Relaxed structures from a DFT study of N on O's site near the interface of SiO2 on the polar faces of GaN

They can include metastable forms and reference structures, such as a clean host or a free molecule. Learned potentials proposed many of the starting structures, and made any amorphous part.

A periodic cell (Ga79H6N76O72Si33, charge +2, net moment 1 μB), relaxed in r2SCAN:
266
Lattice="11.4786 0 0 -0.4415 11.4701 0 0.483 -0.349 25.1699" pbc="T T T"
H 4.167 2.66 0.023
N 8.536 7.228 0.49
N 9.409 4.191 0.677
N 3.293 5.59 0.67
N 0.207 6.453 0.672
N 5.417 7.994 0.699
N 2.52 8.717 0.735
N 4.626 11.103 0.673
N 1.91 0.391 0.811
N 1.048 3.41 0.848
N 6.284 4.954 0.75
N 10.778 9.539 0.799
N 10.325 1.166 0.895
N 7.237 1.937 0.867
N 7.742 10.347 0.851
N 4.17 2.65 1.028
Ga 8.1 5.468 1.313
Ga 10.337 7.715 1.264
Ga 7.243 8.531 1.332
Ga 1.081 10.034 1.338
Ga 6.81 0.134 1.435
Ga 3.73 0.826 1.437
Ga 9.018 2.433 1.45
Ga 11.168 4.708 1.354
Ga 5.003 6.218 1.443
Ga 1.942 6.888 1.373
Ga 0.579 1.645 1.507
Ga 5.936 3.199 1.501
Ga 2.794 3.894 1.507
Ga 4.251 9.361 1.454
Ga 9.494 10.859 1.496
N 10.309 7.744 3.237
N 11.19 4.696 3.304
N 8.101 5.484 3.263
N 5.014 6.239 3.349
N 1.951 6.983 3.3
N 7.23 8.513 3.278
N 1.08 10.026 3.283
N 6.796 0.117 3.369
N 3.709 0.854 3.377
N 0.622 1.637 3.415
N 8.995 2.424 3.386
N 5.914 3.188 3.412
N 2.803 3.941 3.405
N 4.174 9.306 3.362
N 9.464 10.813 3.411
Ga 1.94 0.339 4.012
Ga 10.322 1.141 4.043
Ga 7.236 1.901 4.035
Ga 4.137 2.652 4.037
Ga 1.025 3.434 4.026
Ga 9.421 4.22 3.986
Ga 6.36 4.977 4.015
Ga 3.262 5.721 4.026
Ga 0.153 6.482 3.95
Ga 8.559 7.251 3.961
Ga 5.486 8.016 4.013
Ga 2.395 8.778 3.983
Ga 10.789 9.512 3.969
Ga 7.681 10.296 3.997
Ga 4.601 11.083 4.051
N 1.925 0.352 5.944
N 1.026 3.433 5.942
N 9.409 4.225 5.921
N 6.343 4.98 5.943
N 3.269 5.732 5.94
N 0.163 6.492 5.897
N 8.545 7.256 5.908
N 5.472 8.018 5.947
N 2.386 8.798 5.922
N 10.786 9.531 5.909
N 7.671 10.3 5.937
N 10.318 1.14 5.975
N 7.21 1.9 5.956
N 4.117 2.67 5.969
N 4.586 11.075 5.978
Ga 1.94 7.01 6.55
Ga 6.801 0.112 6.609
Ga 3.68 0.873 6.598
Ga 0.622 1.645 6.603
Ga 8.976 2.432 6.566
Ga 5.895 3.196 6.594
Ga 2.779 3.961 6.595
Ga 11.181 4.703 6.57
Ga 8.093 5.488 6.622
Ga 5.025 6.242 6.627
Ga 10.308 7.767 6.568
Ga 7.234 8.526 6.614
Ga 4.15 9.286 6.616
Ga 1.049 10.052 6.617
Ga 9.452 10.795 6.572
N 6.797 0.117 8.548
N 3.666 0.88 8.531
N 0.632 1.646 8.546
N 8.952 2.433 8.483
N 5.872 3.208 8.525
N 2.74 3.986 8.52
N 11.169 4.691 8.501
N 1.956 7.02 8.462
N 10.293 7.773 8.506
N 9.465 10.79 8.509
N 8.062 5.485 8.574
N 5.019 6.248 8.569
N 7.231 8.534 8.561
N 4.157 9.29 8.569
N 1.045 10.066 8.579
Ga 0.187 6.498 9.039
Ga 10.294 1.15 9.05
Ga 4.075 2.707 9.091
Ga 7.194 1.928 9.159
Ga 1 3.436 9.228
Ga 9.401 4.198 9.166
Ga 3.241 5.747 9.214
Ga 8.544 7.259 9.229
Ga 5.49 8.006 9.244
Ga 2.367 8.77 9.178
Ga 10.77 9.518 9.237
Ga 7.707 10.32 9.199
Ga 4.572 11.11 9.151
Ga 1.932 0.375 9.263
Ga 6.292 4.963 9.278
N 10.252 1.167 10.922
N 0.246 6.505 10.899
N 4.001 2.745 10.962
N 7.144 1.941 11.096
N 9.376 4.189 11.101
N 3.247 5.748 11.127
N 2.403 8.778 11.117
N 7.762 10.349 11.137
N 4.551 11.137 11.117
N 0.917 3.414 11.243
N 8.533 7.248 11.191
N 5.506 8.034 11.249
N 1.945 0.39 11.309
N 6.231 4.943 11.28
N 10.802 9.468 11.254
Ga 4.155 9.331 11.519
Ga 11.123 4.831 11.647
Ga 6.818 0.144 11.712
Ga 0.449 1.555 11.741
Ga 8.937 2.398 11.697
Ga 5.737 3.105 11.739
Ga 10.369 7.578 11.708
Ga 9.554 10.888 11.714
Ga 3.769 1.032 11.76
Ga 2.739 3.983 11.819
Ga 8.033 5.435 11.796
Ga 1.917 6.981 11.821
Ga 7.294 8.594 11.9
Ga 1.105 10.012 11.912
Ga 4.926 6.258 11.996
O 10.627 6.053 13.083
O 10.943 0.301 13.224
O 4.901 2.029 13.197
H 2.765 3.926 13.341
H 1.705 6.894 13.327
O 6.174 11.232 13.433
O 8.906 1.954 13.451
O 8.172 5.312 13.586
O 7.437 8.892 13.692
O 1.396 9.691 13.652
O 4.76 6.43 13.813
Si 9.795 0.899 14.284
Si 9.596 5.581 14.267
Si 7.059 10.302 14.401
Si 4.959 2.419 14.795
O 8.457 11.097 14.772
O 6.028 3.654 14.871
O 10.137 4.233 14.947
Si 2.33 9.495 14.929
O 3.515 10.627 14.852
O 3.077 8.065 15.014
Si 3.888 6.672 15.154
O 3.499 2.864 15.323
O 2.808 5.449 15.335
O 9.604 6.815 15.314
O 10.54 1.661 15.5
O 5.461 1.176 15.681
O 0.968 3.46 15.66
O 6.047 10.171 15.678
Si 10.876 3.191 15.93
Si 2.479 3.976 15.911
Si 4.709 11.064 15.869
O 7.315 5.854 16.045
Si 6.741 4.322 16.168
O 1.455 9.702 16.261
Si 8.464 6.957 16.438
O 4.741 6.774 16.572
O 8.094 8.53 16.621
O 7.884 3.312 16.696
O 10.343 9.976 16.721
O 5.589 4.424 17.315
Si 0.317 9.629 17.369
Si 8.894 9.708 17.406
O 4.151 10.859 17.376
O 10.341 3.378 17.468
O 2.61 4.034 17.505
O 7.94 10.999 17.621
Si 5.212 5.907 17.877
O 9.039 6.513 17.887
Si 8.809 3.222 18.032
O 0.254 8.129 18.02
O 0.702 10.753 18.494
O 6.527 6.399 18.745
Si 4.773 0.006 18.845
O 8.579 1.829 18.806
Si 7.896 0.376 18.925
Si 2.633 4.879 18.857
O 3.981 5.783 18.926
O 9.301 9.275 18.929
O 1.33 5.83 19.019
O 6.298 0.475 19.055
O 3.842 1.324 19.069
O 8.332 4.365 19.092
Si 8.079 5.967 19.069
Si 0.836 7.342 19.304
O 2.171 8.182 19.699
O 3.925 10.282 19.894
Si 1.01 -0.152 20.003
O 2.677 3.717 19.98
Si 2.94 2.14 20.138
O 1.511 1.375 20.199
Si 9.28 10.144 20.298
O 7.962 11.075 20.275
O 8.57 6.6 20.476
O 11.197 7.264 20.51
O 10.524 11.163 20.49
Si 2.742 9.41 20.554
O 1.522 10.403 20.952
Si 9.748 7.418 21.222
O 9.355 8.981 21.411
O 3.805 2.115 21.524
O 3.215 8.735 21.963
O 9.734 6.843 22.789
Si 4.489 1.999 22.931
O 5.749 1.043 23.075
O 1.119 7.619 23.342
Si 2.34 8.647 23.299
O 5.56 9.026 23.408
O 8.449 4.432 23.524
O 11.119 4.574 23.52
O 2.38 4.907 23.494
O 1.037 0.991 23.64
O 9.776 2.219 23.616
O 4.826 3.636 23.588
O 4.795 6.191 23.55
O 7.042 6.603 23.7
O 1.984 10.168 23.747
O 7.812 -0.268 23.783
O 8.222 8.652 23.8
O 9.925 10.58 23.84
Ga 0.836 5.874 23.875
Si 8.622 7.121 23.924
Ga 5.601 10.848 23.874
O 3.459 1.317 23.974
Si 9.844 3.759 24.024
Ga 6.765 4.741 24.02
Ga 10.798 0.843 24.095
Si 3.832 4.992 24.075
Si 5.503 7.603 24.132
Si 2.285 0.234 24.233
Si 8.449 10.151 24.256
N 3.455 8.148 24.6
H 7.748 1.544 25.012
H 1.553 3.013 24.995
H 11.189 9.306 24.953

A periodic cell (Ga79H6N76O72Si33, net moment 1 μB), relaxed in r2SCAN:
266
Lattice="11.4786 0 0 -0.4415 11.4701 0 0.483 -0.349 25.1699" pbc="T T T"
N 8.576 7.252 0.507
N 5.501 8.026 0.641
N 4.646 11.112 0.59
N 9.425 4.207 0.685
N 6.277 4.983 0.701
N 0.165 6.537 0.72
N 1.96 0.456 0.803
N 7.254 1.967 0.847
N 1.07 3.501 0.816
N 3.214 5.849 0.821
N 2.449 8.709 0.813
N 10.801 9.594 0.816
N 7.796 10.385 0.84
N 10.386 1.21 0.876
N 4.176 2.769 0.954
Ga 11.171 4.773 1.348
Ga 8.088 5.481 1.275
Ga 10.329 7.784 1.321
Ga 7.282 8.577 1.335
Ga 4.214 9.364 1.331
Ga 1.117 10.093 1.332
Ga 6.818 0.15 1.371
Ga 3.785 0.91 1.352
Ga 9.046 2.451 1.43
Ga 2.817 4.038 1.429
Ga 5.032 6.273 1.424
Ga 0.641 1.72 1.477
Ga 5.949 3.247 1.48
Ga 9.537 10.917 1.497
Ga 1.824 7.032 1.58
N 8.124 5.529 3.243
N 6.825 0.157 3.325
N 3.753 0.916 3.315
N 11.207 4.753 3.308
N 5.05 6.291 3.34
N 10.321 7.808 3.281
N 7.26 8.564 3.275
N 4.191 9.343 3.291
N 1.104 10.092 3.285
N 0.658 1.705 3.39
N 9.024 2.461 3.367
N 5.948 3.233 3.392
N 2.834 4.01 3.357
N 9.496 10.872 3.409
N 1.93 7.046 3.457
Ga 1.983 0.408 3.977
Ga 10.364 1.199 4.032
Ga 7.264 1.937 4.01
Ga 4.162 2.71 3.991
Ga 1.064 3.499 4.003
Ga 9.438 4.258 3.973
Ga 6.388 5.024 4.001
Ga 3.294 5.774 4.024
Ga 0.138 6.527 4.013
Ga 8.569 7.292 3.967
Ga 5.502 8.076 3.986
Ga 2.426 8.857 4.001
Ga 10.819 9.578 3.986
Ga 7.711 10.352 3.983
Ga 4.627 11.121 3.991
N 1.962 0.412 5.913
N 7.254 1.945 5.938
N 4.159 2.721 5.929
N 1.064 3.491 5.925
N 9.436 4.261 5.915
N 6.381 5.026 5.932
N 3.31 5.788 5.937
N 0.176 6.542 5.939
N 8.57 7.298 5.913
N 5.505 8.074 5.926
N 2.422 8.862 5.933
N 10.816 9.588 5.921
N 7.711 10.35 5.927
N 4.621 11.122 5.932
N 10.36 1.192 5.962
Ga 1.972 7.065 6.542
Ga 6.833 0.16 6.586
Ga 3.719 0.925 6.565
Ga 0.661 1.699 6.596
Ga 9.019 2.467 6.58
Ga 5.936 3.238 6.574
Ga 2.826 4.012 6.567
Ga 11.207 4.746 6.571
Ga 8.129 5.526 6.627
Ga 5.067 6.295 6.613
Ga 10.328 7.824 6.581
Ga 7.265 8.577 6.607
Ga 4.189 9.341 6.605
Ga 1.085 10.118 6.614
Ga 9.486 10.861 6.586
N 6.839 0.163 8.522
N 3.707 0.931 8.494
N 0.68 1.702 8.532
N 9.014 2.458 8.504
N 5.93 3.248 8.509
N 2.807 4.04 8.48
N 11.199 4.745 8.489
N 1.992 7.073 8.456
N 10.323 7.824 8.51
N 9.504 10.855 8.523
N 8.109 5.521 8.583
N 5.072 6.3 8.554
N 7.271 8.58 8.554
N 4.202 9.338 8.554
N 1.085 10.121 8.564
Ga 0.221 6.549 9.038
Ga 10.375 1.198 9.14
Ga 4.125 2.751 9.064
Ga 4.612 11.164 9.124
Ga 7.247 1.961 9.165
Ga 1.062 3.504 9.189
Ga 9.449 4.226 9.184
Ga 3.29 5.801 9.186
Ga 8.581 7.304 9.233
Ga 5.531 8.055 9.243
Ga 2.408 8.827 9.17
Ga 10.81 9.573 9.231
Ga 7.743 10.369 9.201
Ga 1.972 0.432 9.269
Ga 6.333 5.005 9.272
N 4.062 2.789 10.934
N 0.278 6.567 10.901
N 10.386 1.198 11.028
N 7.205 1.966 11.104
N 1.022 3.556 11.129
N 9.431 4.201 11.121
N 3.31 5.819 11.091
N 2.454 8.83 11.109
N 7.787 10.381 11.128
N 4.599 11.192 11.067
N 8.572 7.283 11.201
N 10.843 9.503 11.21
N 2.003 0.428 11.279
N 6.272 4.981 11.279
N 5.546 8.079 11.252
Ga 4.207 9.398 11.508
Ga 11.189 4.874 11.636
Ga 6.852 0.171 11.731
Ga 3.8 1.069 11.725
Ga 9.021 2.389 11.749
Ga 5.788 3.129 11.718
Ga 10.41 7.641 11.694
Ga 9.581 10.896 11.749
Ga 2.802 4.053 11.768
Ga 8.083 5.457 11.786
Ga 1.966 7.033 11.798
Ga 0.599 1.75 11.916
Ga 7.33 8.638 11.911
Ga 1.128 10.069 11.883
Ga 4.962 6.306 11.994
O 10.671 6.037 13.107
O 4.923 2.001 13.168
H 2.88 4.007 13.289
H 1.776 6.87 13.3
O 6.031 11.062 13.382
O 10.135 11.278 13.448
O 8.797 1.808 13.457
O 8.193 5.31 13.579
O 1.343 9.582 13.607
O 7.455 8.878 13.722
O 4.721 6.453 13.82
Si 9.622 5.543 14.263
Si 9.61 0.736 14.362
Si 6.912 10.228 14.447
Si 4.93 2.359 14.769
O 6.002 3.592 14.877
O 10.107 4.169 14.943
Si 2.227 9.44 14.921
O 3.361 10.62 14.881
O 8.114 11.16 15.044
O 3.01 8.031 15.093
Si 3.838 6.638 15.164
O 3.463 2.812 15.274
O 2.768 5.396 15.323
O 9.601 6.75 15.349
O 10.462 1.569 15.479
O 5.401 1.099 15.656
O 0.927 3.38 15.674
O 5.835 10.011 15.659
Si 10.829 3.088 15.901
Si 2.441 3.911 15.885
Si 4.578 11.004 15.885
O 7.296 5.772 16.052
Si 6.713 4.246 16.178
O 1.313 9.666 16.225
Si 8.439 6.878 16.448
O 4.699 6.693 16.587
O 8.027 8.44 16.636
O 7.841 3.221 16.704
O 10.231 9.958 16.757
O 5.564 4.348 17.326
Si 0.219 9.602 17.37
Si 8.785 9.642 17.426
O 4.063 10.835 17.41
O 10.297 3.27 17.453
O 2.616 3.961 17.477
O 7.78 10.88 17.689
Si 5.175 5.825 17.89
O 9.007 6.439 17.903
Si 8.773 3.123 18.032
O 0.185 8.094 18.01
O 0.64 10.716 18.494
O 8.519 1.735 18.816
Si 2.59 4.796 18.836
O 6.496 6.31 18.761
Si 4.688 -0.059 18.896
O 3.947 5.687 18.94
O 1.292 5.77 18.932
O 9.217 9.202 18.944
Si 7.803 0.297 18.982
O 6.211 0.418 19.125
O 3.763 1.258 19.11
O 8.312 4.279 19.091
Si 8.052 5.882 19.083
Si 0.801 7.275 19.259
O 2.135 8.102 19.667
O 3.837 10.194 19.913
Si 0.956 -0.219 20.02
O 2.564 3.642 19.961
Si 2.895 2.085 20.206
O 1.473 1.291 20.276
Si 9.223 10.076 20.309
O 7.9 11.002 20.324
O 8.553 6.514 20.49
O 11.17 7.171 20.466
O 10.456 11.111 20.475
Si 2.666 9.309 20.581
O 1.423 10.284 20.956
Si 9.745 7.346 21.209
O 9.34 8.903 21.408
O 3.789 2.133 21.553
O 3.088 8.613 21.991
O 5.559 0.382 22.487
Si 4.751 1.735 22.765
O 9.789 6.79 22.78
O 0.792 7.828 23.286
Si 2.199 8.616 23.337
O 5.597 8.852 23.33
O 5.599 3.018 23.372
O 2.369 5.381 23.514
O 1.184 1.024 23.626
O 9.896 2.221 23.599
O 8.469 4.37 23.561
O 11.161 4.597 23.571
O 7.209 6.519 23.633
O 4.947 6.143 23.671
Ga 5.595 10.651 23.749
O 7.788 -0.302 23.791
O 8.299 8.645 23.821
O 2.083 10.166 23.802
O 9.948 10.629 23.795
Ga 6.698 4.404 23.932
Ga 0.682 6.068 23.876
Si 8.722 7.106 23.94
O 3.717 1.204 23.951
Si 9.881 3.757 24.035
Si 5.891 7.477 24.042
Ga 10.933 0.858 24.081
Si 2.436 0.257 24.218
Si 8.489 10.176 24.246
Si 3.474 6.11 24.37
N 3.122 7.831 24.596
H 7.764 1.582 24.993
H 1.562 3.12 24.962
H 11.217 9.317 24.966
H 4.702 2.474 25.109

A periodic cell (Ga79H6N76O72Si33, charge +2, net moment 1 μB), relaxed in HSE06:
266
Lattice="11.4786 0 0 -0.4415 11.4701 0 0.483 -0.349 25.1699" pbc="T T T"
N 8.559 7.232 0.507
N 4.614 11.095 0.615
N 9.408 4.183 0.693
N 6.267 4.95 0.699
N 0.146 6.517 0.721
N 5.49 7.995 0.659
N 2.39 8.675 0.748
N 1.942 0.457 0.806
N 1.046 3.483 0.826
N 3.195 5.827 0.808
N 10.784 9.573 0.828
N 10.356 1.182 0.884
N 7.229 1.939 0.86
N 7.769 10.346 0.855
N 4.154 2.747 0.962
Ga 8.073 5.456 1.281
Ga 10.308 7.763 1.332
Ga 1.073 10.122 1.348
Ga 6.802 0.127 1.387
Ga 3.759 0.897 1.379
Ga 9.02 2.426 1.438
Ga 2.791 4 1.441
Ga 11.145 4.748 1.358
Ga 5.024 6.236 1.424
Ga 7.276 8.543 1.355
Ga 4.248 9.351 1.351
Ga 0.603 1.707 1.486
Ga 5.925 3.219 1.491
Ga 9.505 10.894 1.507
Ga 1.8 6.957 1.6
N 8.091 5.505 3.245
N 6.788 0.127 3.333
N 3.716 0.893 3.331
N 11.176 4.732 3.312
N 5.013 6.261 3.336
N 10.289 7.781 3.285
N 7.225 8.535 3.286
N 4.147 9.31 3.281
N 1.073 10.07 3.286
N 0.622 1.68 3.397
N 8.988 2.437 3.373
N 5.909 3.208 3.399
N 2.799 3.987 3.363
N 9.46 10.845 3.416
N 1.899 7.022 3.458
Ga 1.947 0.389 3.99
Ga 10.327 1.174 4.036
Ga 7.225 1.911 4.011
Ga 4.125 2.689 4.007
Ga 1.028 3.476 4.01
Ga 9.405 4.235 3.973
Ga 6.354 4.997 4.004
Ga 3.265 5.743 4.038
Ga 0.099 6.501 4.025
Ga 8.536 7.265 3.974
Ga 5.467 8.041 3.991
Ga 2.386 8.833 4.009
Ga 10.782 9.551 3.987
Ga 7.674 10.324 3.989
Ga 4.589 11.098 3.998
N 1.921 0.383 5.923
N 7.2 1.918 5.934
N 4.107 2.696 5.944
N 1.022 3.463 5.929
N 9.397 4.244 5.911
N 6.335 5.002 5.931
N 3.264 5.755 5.947
N 0.136 6.513 5.948
N 8.53 7.275 5.915
N 5.457 8.045 5.927
N 2.38 8.833 5.936
N 10.779 9.557 5.919
N 7.664 10.323 5.927
N 4.575 11.091 5.935
N 10.315 1.166 5.966
Ga 1.931 7.034 6.548
Ga 6.787 0.133 6.585
Ga 3.678 0.897 6.573
Ga 0.62 1.674 6.589
Ga 8.964 2.451 6.551
Ga 5.885 3.216 6.573
Ga 2.773 3.983 6.59
Ga 11.167 4.714 6.577
Ga 8.082 5.504 6.618
Ga 5.021 6.265 6.619
Ga 10.288 7.797 6.585
Ga 7.219 8.55 6.603
Ga 4.145 9.314 6.612
Ga 1.041 10.088 6.616
Ga 9.442 10.824 6.566
N 6.786 0.136 8.524
N 3.661 0.899 8.508
N 0.627 1.666 8.532
N 8.942 2.452 8.467
N 5.864 3.228 8.506
N 2.732 4.004 8.513
N 11.158 4.706 8.502
N 1.947 7.041 8.46
N 10.281 7.797 8.516
N 7.22 8.554 8.55
N 9.455 10.81 8.5
N 8.053 5.503 8.567
N 5.013 6.269 8.559
N 4.151 9.312 8.562
N 1.036 10.091 8.572
Ga 10.288 1.172 9.032
Ga 0.176 6.515 9.034
Ga 7.185 1.946 9.139
Ga 4.069 2.725 9.074
Ga 4.566 11.132 9.136
Ga 0.993 3.453 9.222
Ga 9.389 4.215 9.159
Ga 3.235 5.767 9.203
Ga 8.531 7.278 9.224
Ga 5.483 8.024 9.235
Ga 2.357 8.792 9.165
Ga 10.763 9.543 9.234
Ga 7.696 10.341 9.182
Ga 1.927 0.397 9.251
Ga 6.284 4.981 9.268
N 10.248 1.185 10.902
N 3.997 2.759 10.945
N 0.233 6.519 10.894
N 7.137 1.956 11.075
N 9.367 4.205 11.089
N 3.241 5.765 11.115
N 2.395 8.798 11.102
N 7.756 10.369 11.118
N 4.545 11.154 11.1
N 0.906 3.428 11.231
N 8.523 7.266 11.184
N 5.497 8.052 11.237
N 10.796 9.485 11.249
N 1.942 0.407 11.295
N 6.224 4.959 11.27
Ga 4.147 9.348 11.49
Ga 11.112 4.846 11.638
Ga 6.811 0.161 11.694
Ga 3.764 1.05 11.741
Ga 0.444 1.57 11.723
Ga 8.931 2.412 11.674
Ga 5.731 3.119 11.721
Ga 10.358 7.595 11.696
Ga 9.549 10.908 11.692
Ga 2.731 3.998 11.798
Ga 8.028 5.451 11.79
Ga 1.91 6.998 11.803
Ga 7.285 8.616 11.884
Ga 1.102 10.028 11.909
Ga 4.917 6.274 11.99
O 10.614 6.06 13.079
O 10.947 0.328 13.194
O 4.896 2.045 13.18
H 2.759 3.933 13.324
H 1.696 6.914 13.315
O 8.92 1.974 13.427
O 6.176 11.26 13.416
O 8.172 5.319 13.578
O 1.429 9.693 13.641
O 7.43 8.925 13.67
O 4.744 6.442 13.807
Si 9.802 0.919 14.257
Si 9.591 5.583 14.267
Si 7.061 10.334 14.38
O 8.466 11.118 14.737
Si 4.943 2.412 14.784
O 6.019 3.635 14.891
Si 2.331 9.479 14.937
O 3.522 10.597 14.883
O 10.13 4.241 14.957
O 3.064 8.046 15.041
Si 3.882 6.658 15.157
O 3.476 2.857 15.284
O 2.801 5.438 15.317
O 9.589 6.804 15.327
O 10.546 1.668 15.476
O 5.425 1.169 15.675
O 0.956 3.468 15.671
O 6.069 10.197 15.666
Si 10.867 3.191 15.931
Si 2.473 3.968 15.897
Si 4.714 11.055 15.885
O 7.32 5.813 16.064
Si 6.738 4.287 16.19
O 1.432 9.689 16.252
Si 8.459 6.92 16.462
O 4.737 6.73 16.577
O 7.874 3.272 16.715
O 8.086 8.488 16.661
O 10.333 9.932 16.74
O 5.594 4.393 17.338
Si 0.314 9.596 17.373
Si 8.894 9.664 17.436
O 4.189 10.832 17.398
O 10.327 3.346 17.47
O 2.641 4.017 17.482
O 7.951 10.957 17.656
Si 5.21 5.874 17.89
O 9.035 6.469 17.906
Si 8.802 3.182 18.046
O 0.27 8.09 18.012
O 0.697 10.712 18.503
O 8.574 1.792 18.823
O 6.527 6.363 18.762
Si 4.795 -0.067 18.886
Si 2.643 4.829 18.852
O 3.981 5.745 18.936
Si 7.908 0.334 18.959
O 1.333 5.775 19.001
O 9.317 9.237 18.954
O 6.316 0.404 19.105
O 3.86 1.238 19.124
O 8.331 4.324 19.108
Si 8.075 5.924 19.086
Si 0.847 7.285 19.284
O 2.178 8.115 19.694
O 2.669 3.652 19.948
O 3.94 10.173 19.893
Si 1.031 -0.195 20.011
O 1.536 1.321 20.228
Si 2.969 2.091 20.176
Si 9.304 10.106 20.318
O 7.997 11.045 20.304
O 8.581 6.553 20.495
O 11.204 7.21 20.488
O 10.553 11.111 20.519
Si 2.744 9.333 20.558
O 1.534 10.338 20.949
Si 9.77 7.378 21.21
O 9.368 8.931 21.424
O 3.816 2.139 21.553
O 3.112 8.639 22
O 5.551 0.383 22.522
Si 4.746 1.737 22.77
O 9.801 6.816 22.795
O 0.807 7.822 23.317
Si 2.148 8.685 23.268
O 5.595 3.012 23.392
O 5.483 8.852 23.429
O 2.337 5.413 23.503
O 9.858 2.193 23.623
O 8.5 4.39 23.565
O 11.166 4.556 23.582
O 7.186 6.475 23.633
O 1.143 1.032 23.656
O 4.891 6.238 23.669
O 7.768 -0.327 23.824
O 8.203 8.604 23.829
O 2.053 10.194 23.801
O 9.918 10.577 23.831
Ga 5.574 10.66 23.778
O 3.69 1.223 23.948
Ga 6.745 4.327 23.94
Ga 0.638 6.048 23.877
Si 8.701 7.074 23.937
Si 9.884 3.727 24.046
Ga 10.891 0.819 24.084
Si 5.923 7.479 24.058
Si 2.411 0.288 24.223
Si 8.455 10.133 24.264
Si 3.463 6.064 24.365
N 2.991 7.851 24.642
H 7.743 1.544 25.009
H 1.53 3.092 24.975
H 11.187 9.308 24.982
H 4.671 2.44 25.118
